DFT results

DFT-r2SCAN predicts that TaSiC2 (space group P3m1) (P3m1 order with 12% unlike pairs) (remark: doubtful: it includes the strain energy of another functional's geometry) has an energy relative to the P3m1 ordering with 25% unlike pairs of -46.19 meV per atom. PET-MAD-S 1.6 (machine-learned potential) gives Cd2SSe (space group P3m1) (P3m1 order with 50% unlike pairs) an energy relative to the P3m1 ordering with 25% unlike pairs of 0.381 meV per atom. DFT (LDA) predicts that Ti4S5Se3 (space group P3m1) (P3m1 order with 10% unlike pairs) (remark: doubtful: it includes the strain energy of another functional's geometry) has an energy relative to the P3m1 ordering with 25% unlike pairs of 0.578 meV per atom.